When germanium (100) surface, initially bare with p(2×2) buckled dimers, with 7.8 × 10¹⁴ F atoms/cm² adsorbed (1.28 nm² surface cell) is calculated with r2SCAN+rVV10 (remark: a rebuilt layer, which a real surface needn't reach; from a provisional projection), the mean ICOHP for F-Ge pairs where the added F binds to 1 Ge is -7.32 eV and the ICOBI bond index of the F–Ge bonds, averaged over added F with Ge coordination number 1 is 0.72.